DFT results

Ta2ReZn (space group Fm-3m), (111) surface by DFT (PBEsol) → work function 4.3 eV
TaLi2KSi4O12 (space group C2, #5) by DFT (r2SCAN) → density 3.80 g/cm³, energy above competing phases 15 meV/atom, cohesive energy 6.15 eV/atom
TiTaNbC3 (space group Imm2) by DFT (r2SCAN) → volume 11 Å³ per atom
PbBe4Hf12Si8Te4 (space group C2/m, #12) by r2SCAN+rVV10 → formation energy -0.7 eV per atom
W3B2C2 (space group P6_3/mmc, #194) by DFT (r2SCAN) → shear modulus 230 GPa, Young's modulus 570 GPa
Zr3Ir3GaSi2 (space group P-62m) by DFT (PBEsol) → magnetic moment 0.0 μB per atom
MoV2TiO10 (space group P4/n, #85) by r2SCAN+rVV10 → volume 12 Å³ per atom
Ir3Ru9Pr5CsSi10Sb2 (space group Pmm2, #25) by DFT (r2SCAN) → flatness of the equilibrium shape 5.8, share of the equilibrium shape on its main form of face 75 %, formation energy of a 5 nm particle -0.707 eV per atom